Task: estimate the PBEsol on HSE06 geometries result for the lithium–scandium complex (LiGa–ScGa) in GaN (gallium nitride) (charge 0, spin 1, about Cs symmetry, nucleus: Ga with 4 N at 1.93 to 1.96 Å, 1.96 Å from the atom with the most spin, mean of 2 alike).
Answer: e²qQ/h for ⁶⁹Ga 8.88 MHz and Voronoi atomic spin population ρ 0.000 electrons

Q: What does HSE06 give for Fe on Ga's site next to interstitial Li in β-Ga2O3 (C2/m) (charge +1, spin 5/2, on the Ga site with 6 O at a mean 2.00 Å, about C1 symmetry, nucleus: Ga with 4 O at 1.83 to 1.86 Å, 3.3 Å from the atom with the most spin)?
A: The e²qQ/h for ⁶⁹Ga is 13.3 MHz, the ηQ is 0.71, the Voronoi atomic spin population ρ is 0.006 electrons, the net s-electron spin within the atom's projector augmented-wave sphere is 0.002 electrons, the p-orbital spin population in the atom's PAW sphere is 0.003 electrons and the atomic d spin population ρd (PAW sphere) is 0.002 electrons.